DFT results

r²SCAN run on cubic Zn2Y [Fd-3m], fixed HfZn2 cell finished: average DOS within approximately ±0.2 eV of the Fermi level = 0.466 states/eV per atom, G_H = 69.37 GPa, Hill-averaged Young's modulus = 178.8 GPa, elastic tensor component C11 = 223.8 GPa, elastic tensor component C12 = 99.30 GPa, elastic tensor component C44 = 74.57 GPa
MACE-MPA-0 (machine-learned potential) run on rhombohedral Ga5SbP2As4 [R3] finished: incompressibility = 55 GPa
GGA-PBEsol run on tetragonal GeSc2Se2Te2 [I-4m2], +0.75% isotropic strain within the (001) plane finished: atomic volume = 25.9 A^3/atom
PET-MAD-S 1.6 (machine-learned potential) run on rhombohedral GaSc3N4 [R-3m] finished: elastic tensor component C44 = 113.3 GPa, Hill-averaged Poisson ratio = 0.247, longitudinal wave velocity of the polycrystalline aggregate = 8.806 km s⁻¹, v_t (polycrystal) = 5.105 km s⁻¹, θ_D^el = 763.6 K
GGA-PBE run on hexagonal Fe3SSe2 [P-6m2], ε_[1-100] = -2.4%, uniaxial finished: average transverse strain = 0.191 %
GGA-PBEsol run on rhombohedral SnPbS2 [R-3m], +1% isotropic strain within the (11-20) plane finished: atomic volume = 25.0 A^3/atom
PBE+D3(BJ) run on monoclinic Sb4S3Se3 [Pm], biaxially strained by +2.4% in the (001) plane, cell otherwise fixed finished: CBM effective mass = 0.39 mₑ
SevenNet-0 (machine-learned potential) run on PtSe2, ultrathin sheet finished: average two-dimensional elastic modulus E_2D = 18.29 N/m
GGA-PBEsol run on rhombohedral Pt2NaS3 [R-3m] (remark: without LO-TO splitting) finished: top zone-centre optical mode = 356 cm^-1
MACE-MPA-0 (machine-learned potential) run on rhombohedral NbKSe3 [R3m] finished: atomic volume = 28.2 A^3/atom
MACE-MPA-0 (machine-learned potential) run on CdZnSeO [I212121] finished: atomic volume = 19.5 A^3/atom
GGA-PBE run on trirutile-type Ta2MgO6, ε_[001] = -1.6%, uniaxial (remark: doubtful: the k-points may have missed a band edge, or a crossing of bands) finished: CBM effective mass = 1.31 mₑ